{"formula": "interstitial C near SiO2 on the (0001) and (000-1) faces of 4H-SiC", "case": "2.4 Å into the 4H-SiC from interface 2, the C face, (000-1), of 4H-SiC against SiO2, bonded to 2 C at charge +2, bonded to 2 C + 2 Si at charge -2", "xc": "HSE06", "remark": "one site in one model; this method missed its lab check", "C-13 Fermi contact hyperfine constant A_iso of the most spin-polarized atom, charge state -1 [MHz]": 73.6}